SCAN predicts that MgS (space group F-43m) (+1.5% uniaxial strain along [111]) has a frequency of the lowest Γ-point optical mode (negative values denote imaginary frequencies) of 329.7 cm^-1.

MACE-MPA-0 (machine-learned potential) gives hexagonal V3Cu3Sn2 (space group #187) a frequency of the lowest Γ-point optical mode (negative values denote imaginary frequencies) of 74.92 cm^-1.